Calculated properties

the gas-phase reaction NbF3 → NbF2 + F was studied in PBE0-D3(BJ) (remark: a ground state's spin is unsure), where its interatomic distance from niobium to the fluorine atom of the leaving ligand in the reactant equals 1.878 angstrom, its Wiberg-Mayer bond order to the leaving group (total) equals 0.82, its relaxed bond force constant k_relaxed for the bond that dissociates equals 287 N/m, its Bader fragment charge of the leaving ligand before dissociation equals -0.69 e and its vertical electronic dissociation energy (unrelaxed fragments) equals 568 kJ mol⁻¹.